First-principles data

Task: estimate the r²SCAN+rVV10 result for BiTe2S (Cmcm).
Answer: transport spin polarisation Pt (negative for minority spin) 0.00 %, root mean square Fermi velocity 11.61 10⁵ m/s, minimum directional plasma frequency 0.68 eV, resistivity × mean free path (ρλ) 18.2 10⁻¹⁶ Ω m², minimum ρλ over the transport axes 11.4 10⁻¹⁶ Ω m² and a-axis plasma frequency 7.06 eV

Task: estimate the r2SCAN meta-GGA result for cubic CaYTe2 (Fd-3m, cubic).
Answer: magnetic moment per atom 0.00 μ_B/atom

Task: estimate the HSE06 hybrid DFT result for rhombohedral Pt4SnS6 (R-3m, rhombohedral).
Answer: calculated bandgap energy 0.00 eV

Q: What does phonons alone in r²SCAN, at 300 K give for orthorhombic La2SiAs (Cmcm, orthorhombic)?
A: The conduction-electron mean free path at room temperature calculated with r2SCAN plus any correction for spin-orbit interaction is 5.5 nm and the resistivity due to phonon scattering at room temperature, calculated with the r2SCAN functional and any correction for spin-orbit interaction is 68.99 micro-ohm cm.

Task: estimate the r2SCAN meta-GGA result for hexagonal NaMn2Te3 (P6_3/mmc, hexagonal) (remark: the magnetic order is undecided).
Answer: magnetic moment per atom 1.50 μ_B/atom

Q: What does r2SCAN meta-GGA give for the (20-21) surface plane of hexagonal CaPd5 (P6/mmm, hexagonal)?
A: The work function Φ is 4.24 eV.

Task: estimate the r²SCANh result for cubic Hf3ON3 (I-43m, cubic).
Answer: magnetic moment per atom 0.00 μ_B/atom

Task: estimate the HSE06 hybrid DFT result for brannerite-type MgV2O6 (C2/m, monoclinic).
Answer: calculated bandgap energy 4.14 eV

Task: estimate the r2SCAN meta-GGA result for monoclinic Tl2Zn3Se4 (P2/c, monoclinic).
Answer: atomic volume 25.7 Å^3/atom

Task: estimate the r²SCAN+U result for tetragonal SrV4O9 (P4/n, tetragonal).
Answer: K0 55 GPa

Q: What does DFT (PBEsol) give for HfTi2TaN4 (I4/mmm)?
A: The logarithmic average phonon frequency ω_log is 21.7 meV, the London penetration depth λL in the clean limit is 34 nm, the ξ0 (clean limit) is 25 nm, the superconducting gap variation over the Fermi surface is 37 % and the twice the first moment of the Eliashberg function α²F(ω) is 1169 meV².

Q: What does r2SCAN meta-GGA give for Mg3Hf5N8 (R-3m)?
A: The smallest principal plasma frequency ħω_p is 4.70 eV, the intermediate principal plasma energy normalized to the largest is 1, the solar absorptance αs (flat surface) is 52 %, the light transmittance τv of a layer of thickness 10 nm under daylight illumination is 93 %, the plasmonic FOM (−Re ε/Im ε) at 633 nm is 0.00 and the R at 633 nm is 12 %.